1. amorphous In-Ga-Zn-O (In:Ga:Zn = 10:1:1), defect-free: r2SCAN ΔSCF (remark: such values missed their lab check; a learned potential made the glass) change in the mean binding-energy difference O 1s less In 3d (relative to crystalline In2O3, highest of 4 quenched samples) -0.03 eV, between-sample variability (1 s.d.) of the shift in the mean O 1s binding energy referenced to In 3d, for 4 quenched samples 0.06 eV, change in the mean binding-energy difference O 1s less Zn 2p (relative to crystalline ZnO, mean over 4 quenched samples) -0.54 eV, change in the mean binding-energy difference O 1s less Zn 2p (relative to crystalline ZnO, lowest of 4 quenched samples) -0.63 eV, change in the mean binding-energy difference O 1s less Zn 2p (relative to crystalline ZnO, highest of 4 quenched samples) -0.34 eV, between-sample variability (1 s.d.) of the shift in the mean O 1s binding energy referenced to Zn 2p, for 4 quenched samples 0.13 eV